LaYAgAl [P4mm], lead substituting for aluminum (Pb_Al), sublattice concentration 1/8 | LDA | average DOS within approximately ±0.4 eV of the Fermi level: 0.730 states/eV per atom
Zr3S2Te4 [P3m1] | TM (remark: doubtful) | average DOS within approximately ±0.4 eV of the Fermi level: 0.269 states/eV per atom
K₂Na₂PdPtAs₄ [C2/m] | HSE06 | mixing enthalpy with respect to Cmcm KNaPdAs₂ and Cmcm KNaPtAs₂: -2.316 meV atom⁻¹
Pb4SSeTe2 [C2/m] | PET-MAD-S 1.6 (machine-learned potential) | incompressibility: 45 GPa
WRhPt [Imm2], (100) surface, film thickness 5.5 Å | r2SCAN+SOC | E_vac − E_F: 4.67 eV
Co3Ni2Cu5 [P3m1], Fe substituting for Cu (site 1 of 5), 5% Fe | PBEsol | average DOS within approximately ±0.4 eV of the Fermi level: 0.822 states/eV per atom | spin polarisation in the vicinity of the Fermi level: -53.88 % | M_tot per cell: 26.26 Bohr magnetons | maximum spin magnetic moment on a single atom: 2.542 Bohr magnetons
Ta₄Rh₅, (100)-oriented film, around 8 Å thick, {110} surface in the parent cubic setting | PBEsol | average DOS within approximately ±0.2 eV of the Fermi level: 0.862 states/eV per atom
LaZrSbO₆ [P312], (112̄0) surface, film thickness 10.8 Å | r2SCAN+D3(BJ)-ATM | surface energy: 1.41 J m-2